Calculated properties

| Crystal | Symmetry | Functional | Result | observed |
|---|---|---|---|---|
| orthorhombic Cu2ZnGeS4 | - | HSE06 | calculated band gap 1.8 eV | band gap 2.0 eV (orthorhombic) |
| KNaTiO3 | C2/c | r2SCAN | lattice thermal conductivity along the a axis at 300 K from the Boltzmann transport equation with r2SCAN 3.20 W/m-K; b-axis lattice thermal conductivity at 300 K from the Boltzmann transport equation with r2SCAN 3.00 W/m-K; c-axis κ$_{lat}$ at 300 K from first-principles Boltzmann transport (r²SCAN) 6.05 W/m-K; phonon MFP at 50% of cumulative κ$_{L}$ at 300 K from the Boltzmann transport equation with r2SCAN 12.3 nm; average LTC at 300 K excluding isotope scattering, from r2SCAN Boltzmann transport calculations 4.05 W/m-K; four-phonon scattering fraction for heat-carrying modes at 300 K from the Boltzmann transport equation with r2SCAN 15.6 % | - |
| CrB-type NbB | Cmcm | r2SCAN | r2SCAN logarithmically averaged phonon energy ħω_log 35.0 meV; r2SCAN product λ⟨ω²⟩ of EPC constant and mean square phonon frequency 472 meV² | - |
| MgIn2Te4 | I-4 | phonons at Γ and the response to a field (r²SCAN+rVV10) | low-frequency dielectric constant used as input to AMSET 10.3; effective phonon energy for polar optical scattering 21 meV | - |